Computed values

| Crystal | System | Method | Remark | Result |
|---|---|---|---|---|
| α-quartz SiO2(10-10), vicinal silanol density 7.6 nm⁻² | band of the rock of CH3 bonded to Si (mixed with the antisymmetric Si-C stretch of CH3 bonded to Si; motion of the slab's own bonds; the 3rd highest in wavenumber of 3 such; 2 modes per cell) at the reacting site after the step O-H* + SiMe3(NMe2) → O-SiMe3* + HNMe2, 1.3 nm² surface cell | HSE06-D3(BJ) | not checked against measurements; the product may have lower forms; less sure, as it couples to atoms that were held | surface-normal component of the infrared intensity per cell 0.9 km/mol |
| clean Ru(0001) | band of the antisymmetric C-H stretch of CH3 bonded to Al (2 modes per cell) at the reacting site before the step AlMe2* → AlMe* + Me* (earlier: AlMe3 monomer dissociates at its bond to Me), 1.0 nm² surface cell | r²SCAN+rVV10 | not checked against measurements; one Me had left the Al atom beforehand, which the equation doesn't show; other bonds also changed, which the equation doesn't show | surface-normal component of the infrared intensity per cell 0.0 km/mol |
| (0001) face of beta-Si3N4 carrying 6.0 NH2 sites and 6.0 NH sites per nm² | band of the wag of NH2 bonded to Hf and Si (the lower in wavenumber of 2 such; one mode per cell) at the reacting site after the step N-HfCl2(NH2)* + NH3 → N-HfCl(NH2)2* + HCl (earlier: HfCl4 binds at N-H and loses Cl as HCl, then NH3 replaces the grafted group's Cl with NH2, releasing HCl), 1.5 nm² surface cell | PBEsol | not checked against measurements; the product may have lower forms; rough, from few k-points | absolute IR intensity A per cell (E ∥ surface, both directions summed) 160 km/mol |
| a-HfO2 terminated by OH at an areal density of 6.7 nm⁻² | band of the Hf-Cl stretch of Cl bonded to Hf (mixed with the antisymmetric Hf-O stretch of OH bonded to two Hf; one mode per cell) at the reacting site after the step O-H* + HfCl4 → O-HfCl3* + HCl, 1.2 nm² surface cell | rev-vdW-DF2 | not checked against measurements; one small patch, and a learned potential made the glass; the product may have lower forms; less sure, as it couples to atoms that were held | surface-normal component of the infrared intensity per cell 22 km/mol |
| otherwise H-terminated Si(111) | band of the Si-Si stretch of SiH bonded to two Cl and Si (mixed with the motion of the slab's own bonds; symmetric Si-Cl stretch of Cl bonded to Si; one mode per cell) at the reacting site after the step SiHCl3(g) → SiHCl2* + Cl* (at two neighbouring top atoms (bare Si and bare Si)), 1.2 nm² surface cell | PBEsol | not checked against measurements; the product may have lower forms; less sure, as it couples to atoms that were held | surface-normal component of the infrared intensity per cell 1.6 km/mol |
| bare amorphous InGaZnO4 | band of the rock of CH3 bonded to Al (the 2nd highest in wavenumber of 4 such; one mode per cell) at the reacting site before the step AlMe2* → AlMe* + Me* (earlier: AlMe3 monomer dissociates at its bond to Me), 1.2 nm² cell | r²SCAN+rVV10 | not checked against measurements; one small patch, and a learned potential made the glass | surface-normal component of the infrared intensity per cell 21 km/mol |
| fully passivated Ge(100)-2×1 with one SH on each dimer atom along one side of the row and one H on each along the other | band of the Ge-S stretch of SH bonded to Ge (2 modes per cell) at the reacting site before the step S-H* + MoO2Cl2 → S-MoO2Cl* + HCl, 1.3 nm² surface cell | PBEsol | not checked against measurements; rough, from few k-points | absolute IR intensity A per cell (E ∥ surface, both directions summed) 32 km/mol |
| clean Ir(111) | band of the symmetric Ir-O stretch of O bonded to three Ir (one mode per cell) at the reacting site after the step OH* → O* + H* (earlier: OH is adsorbed alone), 1.0 nm² surface cell | rev-vdW-DF2 | not checked against measurements; the product may have lower forms | surface-normal component of the infrared intensity per cell 3.2 km/mol |